Calculated properties

cubic Mn2NiSe4 in #227 by r2SCAN meta-GGA → reflectance at a wavelength of 450 nm 39 %, reflectance at a wavelength of 550 nm 38 %, reflectance at a wavelength of 633 nm 34 %, reflectance at a wavelength of 650 nm 34 %
monoclinic PtCu2Er2Ba3O10 in #12 by r²SCAN+U → Néel temperature excluding 4f moments 8.0 K, MFA critical temperature neglecting the 4f magnetic moments 13 K, Weiss temperature neglecting the 4f magnetic moments -11 K, magnon bandwidth 7.0 meV, maximum magnon velocity v_max 4.3 km/s, minimum spin-wave velocity 1.8 km/s